Ga-doped rutile TiO2 with 2 Ga replacing Ti and 1 O vacancy per 8 formula units, lowest arrangement found, (001) film at 0% biaxial strain, space group P1 by GGA-PBEsol (remark: not checked against measurements) -> frequency of the lowest optical mode at Γ in the 23-atom cell without LO-TO splitting 61 cm⁻¹, Gamma-point frequency of the top optical branch (23-atom cell, nonanalytic term omitted) 834 cm⁻¹
isolated system of one neutral hydrogen atom and one neutral potassium atom, lowest electronic state found, head-on collision, by centre-of-mass energy by scalar-relativistic r2SCAN (remark: not checked against measurements) -> classical turning point at 1 eV 1.410 Å, classical turning point at 3 eV 1.247 Å, classical turning point at 10 eV 0.953 Å, classical turning point at 30 eV 0.673 Å, classical turning point at 100 eV 0.4427 Å, classical turning point at 300 eV 0.2658 Å
gas-phase dissociative ionization e⁻ + iPr-amd → (CH3)2CHNC(CH3)N⁺ (rearranged) + iPr + 2 e⁻, parent molecule: the neutral radical of the N,N'-diisopropylacetamidinato ligand by r2SCAN-D4//ωB97X-D3(BJ) (remark: not checked against measurements) -> thermochemical reaction threshold ΔE(0 K) 8.48 eV
reaction Ti(N(CH3)2)2(NH2)* → Ti(N(CH3)2)(NH2)* + N(CH3)2* on N/Ti-terminated TiN(100) by harmonic transition-state theory on optB88-vdW//rev-vdW-DF2 (remark: the same calculation in rev-vdW-DF2 missed its lab check on barriers) -> log10 of the forward rate constant in s⁻¹ at 200 °C -2.9, log10 of the forward rate constant in s⁻¹ at 300 °C -0.3, log10 of the forward rate constant in s⁻¹ at 400 °C 1.6, log10(k_rev/s⁻¹) at 300 °C, per site at unit coverages 6.2
β-Si3N4 (P63/m), C on N's site next to C on N's site, charge -1, spin 1/2, on the N site with 3 Si at a mean 1.73 Å and the N site with 3 Si at a mean 1.73 Å, about C3h symmetry, nucleus: Si with 3 N at 1.74 to 1.76 Å and 1 C at 1.78 Å, 1.78 Å from the atom with the most spin, mean of 6 alike by HSE06 hybrid DFT (remark: this charge is never the stable one; the isotropic part lacks core polarization) -> ²⁹Si HFC Axx (principal value of smallest magnitude) 18.5 MHz, median-magnitude eigenvalue of A(²⁹Si) 23.0 MHz, ²⁹Si principal hyperfine coupling constant of largest magnitude 23.7 MHz
a-SiO2 with a surface OH coverage of 4.1 per nm², reaction O-H* + Mo(C6H6)2 → O-Mo(C6H6)(C6H6·H)* at a full inhibitor layer of (dimethylamino)trimethylsilane (bound by SiMe3(NMe2) + H* → SiC3H9* + C2H7N; 2.8 per nm²), 1.45 nm² cell, gas at 10 Pa by transition-state theory on r2SCAN+rVV10 (remark: not checked against measurements; a spectator ligand has slipped on or left its metal; a structure isn't fully relaxed; one patch of a glass that a learned potential made; the product can fall back, so it assumes a further step that takes 1 s; the slab has a lower form; with estimated vibrations) -> log10(net TOF / s⁻¹) at 150 °C, without competing reactions -34.5, log10(net TOF / s⁻¹) at 250 °C, without competing reactions -30.5, log10(net TOF / s⁻¹) at 350 °C, without competing reactions -27.9
polar orthorhombic (Pca21) Hf0.5Zr0.5O2 with Ge on 6.25% of the cation sites, (001) film at +2% biaxial strain, one quasi-random Hf15Zr15Ge2O64 cell by r2SCAN+rVV10 -> ECN of Ge 5.3, d_mean(Ge), bond length 1.908 Å, ECN of Hf 6.2, d_mean(Hf), bond length 2.120 Å, ECN of Zr 6.4, d_mean(Zr), bond length 2.144 Å
MoAl12 (Im-3, #204), r2SCAN structure by LAK -> ballistic conductance per unit area across the (001) plane 0.330 ×10¹⁵ S/m², ballistic conductance per unit area across the (110) plane 0.345 ×10¹⁵ S/m², ballistic conductance per unit area across the (111) plane 0.341 ×10¹⁵ S/m²
orthorhombic (Pca2_1) Hf0.5Zr0.5O2(111) ferroelectric capacitor with Ru(0001) electrodes at zero bias, 6 cation planes thick, ordered alloy, hcp Ru strained to fit the film, abrupt single-domain model, polarization counted from cubic fluorite, with 1/4 O added for each outermost cation at its top interface, polarized toward the top interface by r2SCAN+rVV10 (remark: not checked against measurements) -> out-of-plane polarization at the film center normalized to the bulk value 107 %
amorphous InGaZnO4 (cooled at 3 K/ps), O atom (bonded to 2 Ga and 1 Zn at 1.83 to 2.04 Å), defect-free, quenched sample 4 by r2SCAN meta-GGA (remark: such values missed their lab check; a learned potential made the glass) -> ¹⁷O quadrupole coupling C_Q (eQV_zz/h) 4.56 MHz, η (EFG) 0.30
gas-phase reaction Al(CH3)3 + Si(OH)(OSiH3)3 → Al(CH3)2(OH) + Si(CH3)(OSiH3)3, second reactant: a molecular model of a lone silanol; surface modeled: silica by PW6B95-D3(BJ)//ωB97X-D3(BJ) (remark: not checked against measurements) -> 298 K reaction enthalpy -43.3 kJ mol⁻¹
breaking of the Ge-O bond in a cluster model of SiGe, GeH2(SiH3)-OH, on reaction with H3PO4 in the aqueous phase, 3 further explicit waters, etchant at 1 mol/L, associative path by ωB97M-V/SMD//B3LYP-D4 (remark: this method missed its lab check) -> electronic energy of the entrance-channel complex relative to the separated-reactant asymptote -50.1 kJ mol⁻¹, electronic energy of TS1 (Ge–O bond formation and H transfer) relative to the separated reactants -10.0 kJ mol⁻¹, ΔE_elec of the intermediate (adduct) vs. separated reactants -55.7 kJ mol⁻¹, electronic energy of the exit-channel complex relative to the separated-reactant asymptote -64.6 kJ mol⁻¹
hydroxylated m-ZrO2(-111) with 4.5 × 10¹⁴ bridging OH/cm², reaction O-H* + MoO2Cl2 → O-MoO2Cl* + HCl at a full inhibitor layer of ethanol (bound by EtOH + OH* → C2H5O* + H2O; 4.5 per nm²), less one molecule per cell,, 1.33 nm² cell, gas at 10 Pa by transition-state theory on r2SCAN+rVV10 (remark: not checked against measurements; a higher saddle may lie on the way; an unconfirmed saddle; with estimated vibrations) -> Arrhenius activation energy for reaction from the adsorbed state (400 °C) 0.35 eV, log₁₀ of the Arrhenius prefactor for the surface reaction starting from the adsorbed state, in s⁻¹, at 400 °C 13.2, log10 k_fwd (k_fwd in s⁻¹, adsorbed reactant) at 400 °C 10.6, log10 of the reaction probability per impingement at T = 400 °C 0.0
Me2AlCl adsorbed on the Si(100)-(2×1) surface with each dimer atom capped by one H, coverage 0.85 per nm², intact by RPA+rSE@PBEsol//r2SCAN+rVV10 (remark: not checked against measurements; counts from the monomer, though the vapour can be largely dimers) -> ΔE_ads (negative means binding) -0.61 eV
the aqueous cleavage of the Si-O bond of Si(OH)2F-OSiH3 (a cluster model of SiO2) by H2PO4⁻, 3 further explicit waters, etchant at 1 mol/L, associative path by B3LYP-D4/C-PCM (remark: this method missed its lab check) -> free energy difference at 25 °C between the two points that fix the ωB97M-V barrier (upper minus lower) 43.2 kJ mol⁻¹
decomposition of adsorbed CH3C to adsorbed CH3 and adsorbed atomic carbon on Al-terminated Al3Ta(110) by RPBE//rev-vdW-DF2 -> barrier height from the adsorbed reactant to the transition state 2.03 eV
monoclinic (P21/c) HfO2 with Al on 12.5% of the cation sites and compensating vacancies on 3.12% of the O sites, with the dopants filling adjacent cation planes in turn, normal to the polar phase's a axis, stress-free, Hf28Al4O62 cell by r2SCAN+rVV10 -> average Bader charge of Al 2.59 e, average Bader charge of Hf 2.72 e, average Bader charge of O -1.39 e
amorphous indium-gallium oxide (1:2 In:Ga), O atom (of a hydroxyl; neighbours Ga at 2.09 Å (which has 5 O), In at 2.22 Å (6 O), Ga at 2.30 Å (5 O); H at 0.978 Å; 0.98 Å from the defect) at interstitial H (charge -1; as a hydroxyl; nearest metals Ga at 2.5 Å, In at 2.6 Å, Ga at 2.6 Å, In at 2.8 Å and Ga at 2.9 Å) by LAK ΔSCF on r2SCAN geometries (remark: a learned potential made the glass; metals trap two of the electrons, and in HSE06 such forms are almost never as stable as charge +1; includes a lasting rearrangement of the glass; without the cell's charged background, about 0.2 eV higher per unit of positive charge) -> O 1s XPS binding energy shift vs. the mean over O atoms in the defect-free film 0.93 eV
bare NiAl(110) surface, surface Ni atom (bonded to 6 Al and 4 Ni, and to Br of the adsorbate; 0.2 Å below the adsorbate-free surface's top heavy atom; one of 2 alike) beside reacted SiBr4 (split into Br3Si (on Al and Ni) and Br (on Al and Ni)), coverage 1.08 per nm² by PBEsol ΔSCF on r2SCAN+rVV10 geometries (remark: its lab check passed, but had no case like this; other products may be lower) -> binding energy of the Ni 2p3/2 photoemission line (zero at the Fermi level, calibrated using one measured line) 852.52 eV, Ni 2p3/2 core-level shift with respect to the substrate line -0.35 eV
surface reaction CHCHC(C)O(ads) + O(ads) → CCHC(C)O(ads) + OH(ads) on Mo(321) by RPBE//rev-vdW-DF2 (remark: not checked against measurements) -> ΔrE for separately adsorbed species 0.29 eV
regular Si-Si bond with added H near the interface of nitrided SiO2 on Si(001), 1.2 Å into the Si from interface 1 by r2SCAN meta-GGA (remark: one site in one model; not checked against measurements) -> energy released on trapping interstitial hydrogen from 8.6 Å inside the silicon (positive if bound, Fermi energy at the silicon valence band top) 0.91 eV, energy required to move the bound H to an interstitial site 8.6 Å into the Si when the Fermi level lies at mid-gap of Si 0.91 eV, hydrogen binding energy relative to its interstitial position 8.6 Å into the silicon (Fermi energy at the conduction-band minimum of Si, positive if favourable) 0.90 eV
one H atom on unsupported defective graphene (single C vacancy) by HSE06-D3(BJ) on r2SCAN+rVV10 geometries (remark: r2SCAN+rVV10 missed the one such barrier measured; partly strain, at r2SCAN+rVV10's lattice constant) -> relative energy ΔE at the permeation TS (vs. free atom) -3.83 eV, energy relative to ½ H2 (at the transition state for passing through) -1.57 eV, energy relative to an adatom on the pristine sheet (at the transition state for passing through) -3.05 eV
wurtzite AlN (P63mc), C on N's site, in its lowest form at each charge by DD-r2SCAN (remark: not checked against measurements) -> V_rel (q = 0) 3.9 Å^3, strain derivative of the formation energy in charge state 0 under tensile biaxial strain in the (001) plane -137 meV/%, lowest slope of formation energy vs. tensile strain among defect orientations, uniaxial stress along [100], charge 0 -54 meV/%, dE_f/dε for uniaxial stress ∥ [100] (ε > 0 in tension, q = 0, max. over orientations) -46 meV/%
amorphous In-Ga-Zn oxide (In:Ga:Zn = 1:2:1), O atom (bonded to 1 In, 2 Ga and 1 Zn; 3.28 Å from the defect) at an O vacancy (charge 0; the missing O was bonded to 3 Ga; nearest metals Ga at 1.6 Å, Ga at 1.8 Å, Ga at 2.4 Å, Zn at 2.7 Å and Ga at 3.5 Å) by r2SCAN meta-GGA (remark: such values missed their lab check; a learned potential made the glass) -> ¹⁷O quadrupole coupling C_Q (eQV_zz/h) 1.63 MHz, η (EFG) 0.32
dissociation of MoCl4* into MoCl3* and Cl* on Si-terminated hexagonal MoSi2(10-11) by harmonic transition-state theory on RPBE//rev-vdW-DF2 (remark: the surface itself rearranges; the barrier may be too low, as DFT didn't follow the whole path) -> log10 of the forward rate constant in s⁻¹ at 200 °C 10.6, log10 of the forward rate constant in s⁻¹ at 300 °C 10.9, log10 of the forward rate constant in s⁻¹ at 400 °C 11.1, log10(k_rev/s⁻¹) at 300 °C, per site at unit coverages 3.9, log10 of the reaction probability per gas-surface collision at 300 °C -1.2
gas-phase reaction Hf(N(CH3)2)4 + Si(OH)(NH2)3 → Hf(OSi(NH2)3)(N(CH3)2)3 + HN(CH3)2, second reactant: a molecular model of a silanol on nitride; surface modeled: silicon nitride by ωB97X-D3(BJ) -> length of the reacting Hf–N bond in the first reactant 2.05 Å, MBO of the reacting Hf–N bond in reactant 1 1.04, net charge on the Hf atom in reactant 1 by Hirshfeld partitioning 0.70 e, R_H–O (reacting bond in reactant 2) 0.96 Å, Mayer bond order of the reacting H-O bond in the second reactant 0.94
clean Cu(100) surface, surface Cu atom (bonded to 8 Cu, and to Mo of the adsorbate; level with the adsorbate-free surface's top heavy atom) beside reacted MoO2Cl2 (split into ClMoO2 (on Cu) and Cl (on Cu)), coverage 0.99 per nm² by r2SCAN ΔSCF on r2SCAN+rVV10 geometries (remark: its lab check passed, but had no case like this; other products may be lower) -> binding energy of the Cu 2p3/2 photoemission line (zero at the Fermi level, calibrated using one measured line) 932.89 eV, Cu 2p3/2 core-level shift with respect to the substrate line 0.09 eV, initial-state Cu 2p3/2 chemical shift referenced to the substrate signal 0.30 eV, final-state (screening) contribution to the Cu 2p3/2 binding energy shift from the substrate line -0.21 eV
first transition state encountered when liquid water cleaves the Si-O bond of SiF3-OSiH3 (a cluster representing SiO2), 3 further explicit waters, in pure water, associative path; at this point: Si-O forms by ωB97M-V/SMD//B3LYP-D4 -> Wiberg bond order (WBO) of the silicon–oxygen bond to the leaving group 0.77, intrinsic atomic orbital partial charge on the central silicon atom 2.08 e, leaving O atom charge (IAO) -1.02 e, Wiberg bond index (WBI) for the incipient Si–O bond 0.21
elementary step SiF2(CH3)2* + * → SiF2CH3* + CH3* on W(110) by harmonic transition-state theory on RPBE//rev-vdW-DF2 (remark: the saddle is mainly another motion than the bond's breaking; the reactant is unbound in this method, so this means little) -> log10 of the forward rate constant in s⁻¹ at 200 °C 0.0, log10 of the forward rate constant in s⁻¹ at 300 °C 1.9, log10 of the forward rate constant in s⁻¹ at 400 °C 3.3
disordered RuO2 layer on Ru(0001), with 3.8 OH per nm² (a model of ruthenium's native oxide), reaction HfCl4 → HfCl3* + Cl* at a full inhibitor layer of acetylacetone (enol) (bound by Hacac + OH* → C5H7O2* + H2O; 2.5 per nm²), 1.57 nm² cell by r2SCAN+rVV10 (remark: not checked against measurements; one patch of a glass that a learned potential made) -> apparent activation energy relative to the separated reactants -1.00 eV, surface reaction barrier starting from the adsorbed state 0.91 eV, change in transition-state energy on inhibition, inhibited minus uninhibited, most favourable site on each surface 1.20 eV, reaction energy with the products still adsorbed, referenced to the separated reactants -1.77 eV
Mn-doped (10-13)[1-210] symmetric tilt GB in hcp Ru, one solute atom per 0.67 nm² by GGA-PBEsol (remark: only its sign in r2SCAN was checked against measurements) -> Rice-Wang change in work of separation per solute atom, solute at its most stable site on either fracture surface (negative if embrittling) -0.24 eV
gas-phase dissociative ionization e⁻ + Rh(MeCp) → Rh⁺ + MeCp + 2 e⁻ by r2SCAN-D4//ωB97X-D3(BJ) (remark: not checked against measurements; an atom's spin-orbit lowering may be too small) -> thermochemical reaction threshold ΔE(0 K) 10.72 eV